Simulation summary

β-ZrSi (010) surface, slab thickness = 5.0 Å; MACE-MPA-0 (machine-learned potential); specific surface energy 1.83 J/m^2